Computed values

When KTaO3 in its perovskite form (R-3m phase, (111) film, biaxial strain of -2%) is calculated with DFT (PBEsol) (remark: not checked against measurements), the lowest Γ-point optical phonon frequency (20-atom cell, no LO-TO splitting) is 64 1/cm and the maximum zone-center optical frequency ω_max for the 20-atom cell excluding LO-TO splitting is 956 1/cm.

We ran PBEsol on r²SCAN geometries on vacancy-mediated titanium diffusion in Al3Ni2 (space group P-3m1) (Ni-site substitutional–vacancy pair, vacancy also on the Ni site) (remark: not checked against measurements; an upper bound; activation energies built on it missed their lab check) and found that its Em in the (001) plane is 2.37 eV, its upper-bound activation energy for migration in three dimensions is 2.98 eV and its maximum saddle-point energy of the dopant-moving jumps, with the lowest dopant–vacancy pair as zero is 2.01 eV.

We ran RPBE on r²SCAN geometries on the platinum interstitial (Pt_i) in B2Zr (space group P6/mmm) (remark: not checked against measurements; may not be converged with the cell's size; it pushes an atom of B off its site) and found that its Pt defect formation energy (reference: elemental bulk Pt) is 7.02 eV.

We ran DD-r²SCAN on the iron interstitial (Fe_i) in monoclinic HfO2 (charge-state-specific ground-state geometry) (remark: not checked against measurements) and found that its Ω_rel for q = +2 with EF at the valence-band maximum is 6.1 Å³ and its ΔV_rel (q = +2, EF = EC) is 8.6 Å³.

We ran LAK on r²SCAN geometries on a Ga atom (bonded to 4 O; 2.71 Å from the defect) at an O vacancy with one H 3.7 Å away (charge -1; as H on metal; the missing O was bonded to 1 In, 1 Ga and 2 Zn; the metals nearest to the vacant site are Zn at 1.6 Å, In at 2.0 Å, In at 2.2 Å, Zn at 2.3 Å and Ga at 3.0 Å) in amorphous In-Ga-Zn oxide (In:Ga:Zn = 4:2:3) (remark: such values missed their lab check; a learned potential made the glass; it may ionize in a larger cell; metals trap two of the electrons, and in HSE06 such forms are almost never as stable as charge +1) and found that its NQCC C_Q for Ga-71 is 20.3 MHz.

We ran HSE06 hybrid DFT on an N dangling bond (backed by two Si) with added H near the interface of Si3N4 on the polar faces of Al0.25Ga0.75N (a-Si3N4, 5.3 Å from interface 1 on metal-polar Al0.25Ga0.75N(0001)) (remark: one site in one model; shallow levels aren't counted; a lower structure may be missing; a form with H as a separate proton is probably lower) and found that its stable charge from the valence band maximum to the conduction band minimum of Al0.25Ga0.75N is 0.00 e.

We ran rev-vdW-DF2 on Ta(NtBu)(NEt2)3 adsorbed on bare Pt(111) (coverage 0.60 per nm², intact) (remark: the same calculation in r2SCAN+rVV10 missed its lab check) and found that its energy of adsorption, negative when adsorption is favorable is -2.81 eV.

When the reaction Co(iPr-dad)2* → Co(CH3CH(CH3)NCHCNCH(CH3)CH3)(iPr-dad)* + H* on Co/Si-terminated CoSi(100) precovered with 5.1 Cl per nm² (1.56 nm² cell, iPr-dad: 1,4-diisopropyl-1,4-diazabutadiene) is calculated with optB88-vdW//rev-vdW-DF2 (remark: the same calculation in rev-vdW-DF2 missed its lab check on clean surfaces' barriers; the barrier may be far too high, as the path may not begin at the reactant's lowest pose; any barrier to entering the layer is left out), the transition-state level on the energy profile, with the gas-phase reactant as zero is -1.47 eV.